Ta8Co3Ni intermetallic in #89 | EAM (force field) | bulk modulus 162 GPa
Zr2SnPtS8 (zirconium tin platinum sulfide) in #12 | DFT (PBE) | bulk modulus 36 GPa
Sc3RuIr2P3 (scandium ruthenium iridium phosphide) in #38 | PET-OMat-S (machine-learned potential) | bulk modulus 172 GPa
ordered Hf0.5Ti0.5Br2.5Cl1.5 in #1 | PET-MAD-S 1.6+D3(BJ) (machine-learned potential) | bulk modulus 13 GPa
ZnSiO3 in #155 | MACE-MPA-0 (machine-learned potential) | bulk modulus 205 GPa; vs measured: ZnSiO3 (high-pressure P21/c clinopyroxene): bulk modulus = 68 GPa (high-pressure phase, K0 referred to zero pressure)
Cd2As3P in C2 | DFT (PBEsol) | bulk modulus 47 GPa
GaBP2 in #156 | PET-OMat-S (machine-learned potential) | bulk modulus 102 GPa
ordered In0.5Al1.5BP3 in #8 | DFT (PBEsol) | bulk modulus 96 GPa
Cu3AgO2 (copper silver oxide) in #166 | DFT (PBE) (remark: doubtful) | bulk modulus 71 GPa
SrAgAu4 intermetallic in #65 | PET-OMAD-S (machine-learned potential) | bulk modulus 100 GPa
ordered Ga0.5Al0.5As0.5Sb0.5 in #156 | DFT (PBE) | bulk modulus 55 GPa
Zn2MgS2Se in #119 | DFT (PBE) | bulk modulus 61 GPa